First-principles data

We ran PBE on tetragonal TiPbO₃ (#99) (remark: doubtful) and found that its effective mass of electrons is 1.05 m0. When AlScBi₂O₆ (#123) is calculated with PBE, the effective mass of electrons is 0.17 m0. We ran r2SCAN on ZrSc₂N₂S₂ (#187) and found that its effective mass of electrons is 0.86 m0. We ran r2SCAN+D4 on ordered In₀.₆Al₀.₄P (#119) (-2% biaxial strain in the (001) plane) (remark: doubtful) and found that its effective mass of electrons is 0.26 m0. We ran GFN1-xTB (tight binding) on a sheet of ZrSSe (-1.6% biaxial strain in its plane) (remark: doubtful) and found that its effective mass of electrons is 0.99 m0. When AlBN₂ (#160) (-2% biaxial strain in the (0001) plane) is calculated with WC, the effective mass of electrons is 0.42 m0. We ran PW91 on ordered Ga₀.₇₅Al₀.₂₅P (#38) (+2% biaxial strain in the (001) plane) (remark: doubtful) and found that its effective mass of electrons is 0.12 m0. When BiLiO₃ (#15) is calculated with PBE, the effective mass of electrons is 0.38 m0.